Computed values

Formula  Space group  Functional  Result
Ba2Ag6As5  I4/mmm  r2SCAN  ΔHf -0.43 eV/atom
double perovskite Sr2GdRuO6  -  HSE06, on the structure from r2SCAN, of the electrons alone, at long wavelengths  refraction index 2.214; Δn 0.015